DFT results

Crystal, Space group, Method, Mean distance from Sr to its 18 nearest neighbours [Å]
BaSrPd4Sn4, P-1, DFT (PBEsol), 3.641